crystal & symmetry & method & result \\
\hline
Co1 Ti7 & Im-3m & PET-OMat-S (machine-learned potential) & average volume per atom 16 A^3/atom \\
Co1 Fe4 Mn2 Pd1 & I4/mmm & r2SCAN & electronic DOS in a window of about ±0.2 eV centered on the Fermi energy 0.547 states/eV per atom; DOS spin polarization near E$_F$ -15.68 %; maximum atom-resolved spin moment 3.032 Bohr magnetons \\